Simulation summary

formula & space group & case & theory & result \\
\hline
Al3C3In & P-6m2, No. 187 & neutral interstitial Al, 28-atom supercell & WC & electronic DOS in a window of about ±0.4 eV centered on the Fermi energy 0.148 states/eV per atom \\
Ba2Mg & I4/mcm, No. 140 & (101) face, d_slab = 5.6 Å & DFT (PBEsol) & average nearest-neighbor distance ⟨dNN⟩ 3.498 Å; slab thickness between the outermost nuclei 3.682 Å; separation of the closest pair of atoms 3.279 Å \\
ordered Rb3P0.5As0.5 & P-6m2, No. 187 & neutral Rb monovacancy (next to 1 As, 3 P and 7 Rb), 24-atom cell, μi = μi(pure element) & SevenNet-0 (machine-learned potential) & E_form 0.1 eV \\
SSeSn & P3m1, No. 156 & Te substitutional on Se (site 2 of 3), 1 out of 12 & PBE+D3(BJ) & energy of substitution 0.6 eV \\